Calculated properties

compound  method  remark  thermodynamic energy threshold E_thr at 0 K [eV]
the gas-phase ion-pair formation e⁻ + Si2Cl6 → Si(SiCl3)Cl2⁺ + Cl⁻ + e⁻  B2GP-PLYP-D3(BJ)//ωB97X-D3(BJ)  not checked against measurements  8.54
gas-phase dissociative ionization e⁻ + SnCl3(OPh) → SnCl2(OPh) + Cl⁺ + 2 e⁻  r²SCAN-D4//ωB97X-D3(BJ)  not checked against measurements  16.28
the gas-phase dissociative ionization e⁻ + TaCl4(OMe) → TaCl4 + OCH3⁺ (rearranged) + 2 e⁻  PBE0-D3(BJ)//ωB97X-D3(BJ)  not checked against measurements  11.29
gas-phase dissociative ionization e⁻ + ZnH(OiPr) → Zn(OiPr)⁺ + H + 2 e⁻  ωB97M-V//ωB97X-D3(BJ)  not checked against measurements  11.53
inelastic electron–Si₂H₆ collision yielding the cation SiH₃⁺ and the anion SiH₃⁻ in the gas phase  r²SCAN-D4//ωB97X-D3(BJ)  not checked against measurements  10.08
gas-phase dissociative ionization e⁻ + Hf(NEtMe)4 → Hf(NEtMe)3⁺ (rearranged) + NEtMe + 2 e⁻  r²SCAN-D4//ωB97X-D3(BJ)  not checked against measurements  8.63
gas-phase ion-pair formation e⁻ + Si(vinyl)Cl → Si(vinyl)⁺ + Cl⁻ + e⁻  r²SCAN-D4//ωB97X-D3(BJ)  not checked against measurements  7.82
gas-phase dissociative ionization e⁻ + Hf(OtBu)4 → Hf(OtBu)3 + OtBu⁺ (rearranged) + 2 e⁻  r²SCAN-D4//ωB97X-D3(BJ)  not checked against measurements  10.94